We ran PBE+D3(BJ) on monoclinic silicon(IV) sulfide (No. 14) and found that its lowest Γ-point phonon frequency excluding acoustic modes (imaginary reported as negative) is 80.19 cm⁻¹.
We ran PET-OMat-S (machine-learned potential) on tetragonal Ca2TiVO6 (No. 123) and found that its lowest Γ-point phonon frequency excluding acoustic modes (imaginary reported as negative) is -184.7 cm⁻¹.
We ran PET-OMat-S (machine-learned potential) on trigonal ordered W0.5Mo0.5Al5 (No. 149) and found that its lowest Γ-point phonon frequency excluding acoustic modes (imaginary reported as negative) is 132.7 cm⁻¹.
When orthorhombic LaYAl2O6 (No. 44) is calculated with MACE-MPA-0 (machine-learned potential), the lowest Γ-point phonon frequency excluding acoustic modes (imaginary reported as negative) is 49.93 cm⁻¹.
We ran PBE on HfOs (Pm-3m) (-1% biaxial strain in the (111) plane) and found that its lowest Γ-point phonon frequency excluding acoustic modes (imaginary reported as negative) is 148.2 cm⁻¹.
When hexagonal Co7Sn4 (No. 187) is calculated with PET-OMat-S (machine-learned potential), the lowest Γ-point phonon frequency excluding acoustic modes (imaginary reported as negative) is -44.90 cm⁻¹.
We ran PBE on monoclinic W3HfO8 (No. 10) and found that its lowest Γ-point phonon frequency excluding acoustic modes (imaginary reported as negative) is 65.16 cm⁻¹.
When rhombohedral ordered Ge0.75Si0.25 (No. 160) (+2.4% (11-20) biaxial strain) is calculated with r2SCAN, the lowest Γ-point phonon frequency excluding acoustic modes (imaginary reported as negative) is 76.43 cm⁻¹.
We ran PBEsol on thortveitite-type indium digermanate (ε_[001] = +0.5%, uniaxial) and found that its lowest Γ-point phonon frequency excluding acoustic modes (imaginary reported as negative) is -65.32 cm⁻¹.
When tetragonal germanium oxide is calculated with PET-OMAD-S (machine-learned potential), the lowest Γ-point phonon frequency excluding acoustic modes (imaginary reported as negative) is 126.7 cm⁻¹.
When trigonal Ta2V2CN3 (No. 156) is calculated with MACE-MPA-0 (machine-learned potential), the lowest Γ-point phonon frequency excluding acoustic modes (imaginary reported as negative) is 66.99 cm⁻¹.
When orthorhombic Ta2NbPO10 (No. 38) is calculated with PET-MAD-S 1.6 (machine-learned potential), the lowest Γ-point phonon frequency excluding acoustic modes (imaginary reported as negative) is -360.1 cm⁻¹.
We ran SevenNet-l3i5 (machine-learned potential) on InGa2AlO6 (Cm) and found that its lowest Γ-point phonon frequency excluding acoustic modes (imaginary reported as negative) is 99.02 cm⁻¹.
We ran MACE-MPA-0 (machine-learned potential) on rhombohedral ordered MgTi0.5Zr0.5O3 (No. 146) and found that its lowest Γ-point phonon frequency excluding acoustic modes (imaginary reported as negative) is 186.5 cm⁻¹.
We ran PBEsol on trigonal SrCd2As2 (No. 164) (ε_[1-100] = +3%, uniaxial) and found that its lowest Γ-point phonon frequency excluding acoustic modes (imaginary reported as negative) is 59.06 cm⁻¹.
When rhombohedral ordered Mg0.5Zn0.5O (No. 160) is calculated with PBEsol, the lowest Γ-point phonon frequency excluding acoustic modes (imaginary reported as negative) is 117.1 cm⁻¹.